(110)-oriented Ir2Lu5 surface (C2/c), film 11.6 angstroms in thickness
functional: hybrid DFT (HSE06)
N(E) within ~0.2 eV of E_F: 0.585 states/eV per atom

Y2AuAg3 (P4mm), (110) surface, 7.8 Å film
functional: DFT-PBEsol
N(E) within ~0.2 eV of E_F: 0.688 states/eV per atom

(110)-oriented Mn4MoV5 surface (P4/mmm), film 8.1 angstroms in thickness
functional: AM05
N(E) within ~0.2 eV of E_F: 0.970 states/eV per atom

Hf3Se4TaTe4 (Cm), two-dimensional structure, 1L
functional: rev-vdW-DF2
N(E) within ~0.2 eV of E_F: 0.419 states/eV per atom